1. GaAuCu (P-62m): DFT (r2SCAN) magnetization M 0.00 μB/atom
2. CaCdSi2P4 (Pc): hybrid DFT (HSE06) magnetization M 0.00 μB/atom
3. GaSc7N7 (P4/mmm): DFT (r2SCAN) (remark: the magnetic order is undecided) magnetization M 0.02 μB/atom
4. Zr8Co7Bi8 (F-43m): BEEF-vdW magnetization M 0.00 μB/atom
5. Li7ZnP (P3m1): DFT (r2SCAN) magnetization M 0.00 μB/atom
6. LiAlSn2B4O12 (R-3): DFT (r2SCAN) magnetization M 0.00 μB/atom
7. TiCs2Cl4 (Pnma): r2SCAN+U (remark: the magnetic order is undecided) magnetization M 0.29 μB/atom
8. SnMg2PbO6 (R3): hybrid DFT (HSE06) magnetization M 0.00 μB/atom
9. Ca2Pd9Hg (P4/mmm): DFT (r2SCAN) magnetization M 0.00 μB/atom
10. YPO4 (P21/c): r2SCAN+rVV10 magnetization M 0.00 μB/atom
11. Pd3Bi3O11 (Pn-3): DFT (r2SCAN) (remark: the magnetic order is undecided) magnetization M 0.05 μB/atom
12. Mg7Na2 (P-3m1): r2SCAN+rVV10 magnetization M 0.00 μB/atom
13. magnetoplumbite-type lead hexaaluminate: DFT (r2SCAN) magnetization M 0.00 μB/atom
14. Ag3Fe2B (P-3m1): DFT (r2SCAN) (remark: the magnetic order is undecided) magnetization M 0.74 μB/atom
15. Al13AsP10Se3 (P3): r2SCAN+rVV10 magnetization M 0.00 μB/atom
16. Mo3C2 (Pnma): DFT (r2SCAN) magnetization M 0.00 μB/atom
17. HfTa3C3Bi2 (P3m1): r2SCAN+rVV10 magnetization M 0.00 μB/atom
18. AlMg3CuTe5 (P3m1): r2SCAN+rVV10 magnetization M 0.00 μB/atom
19. CuReO4 (copper(I) perrhenate) (P-1): r2SCAN+U+rVV10 magnetization M 0.00 μB/atom
20. SnPt2Sc2Te (P-4m2): r2SCAN+rVV10 magnetization M 0.00 μB/atom
21. TiCd14Se16 (P-42m): r2SCAN+rVV10 magnetization M 0.00 μB/atom
22. Pa3ScN4 (P4/nmm): DFT (r2SCAN) magnetization M 0.00 μB/atom
23. Mo7Na2N12 (Cm): DFT (r2SCAN) magnetization M 0.00 μB/atom
24. Pb2Hf5H4 (I4/mmm): DFT (r2SCAN) magnetization M 0.00 μB/atom